Simulation summary

Calculations on electrons in Ba1 Ca1 Sb2 Zn1 (space group Cmc2_1) with HSE06+SOC yield a thermoelectric power at 600 K and a carrier density of 1e+18 cm⁻³ of -298 μV/K, a thermoelectric power at 600 K and a carrier density of 1e+19 cm⁻³ of -265 μV/K and a thermoelectric power at 600 K and a carrier density of 1e+20 cm⁻³ of -104 μV/K.
With HSE06+SOC, we obtain for Ba1 Bi2 O6 Sr1 (space group P2_1) an undoped electrical conductivity over relaxation time along the best-conducting direction at 600 K of 0.00057 ×10¹⁸ per Ω m s, an undoped electrical conductivity over relaxation time along the best-conducting direction at 900 K of 0.026 ×10¹⁸ per Ω m s, an undoped electrical conductivity over relaxation time along the second principal axis at 600 K of 0.00055 ×10¹⁸ per Ω m s, an undoped electrical conductivity over relaxation time along the second principal axis at 900 K of 0.025 ×10¹⁸ per Ω m s, an undoped σ/τ along the least conducting axis at 600 K of 0.00036 ×10¹⁸ per Ω m s and an undoped σ/τ along the least conducting axis at 900 K of 0.018 ×10¹⁸ per Ω m s.
Calculations on Mn3 Pt1 (space group P-4m2) with DFT (r2SCAN) yield a root-mean-square displacement of Mn along one axis at 298 K of 0.078 Å and a root-mean-square displacement of Pt along one axis at 298 K of 0.071 Å.
Calculations on Co2 O5 P1 (space group C2/c) with r2SCAN+U yield an upper limit of the phonon spectrum of 1134 cm^-1, a highest zone-center longitudinal optical phonon frequency of 1107 cm^-1, a centroid of the phonon DOS of 446 cm^-1, a Debye temperature from the mean phonon frequency of 856 K, a widest phononic band gap of 320 cm^-1 and a ZPVE of 83.0 meV/atom.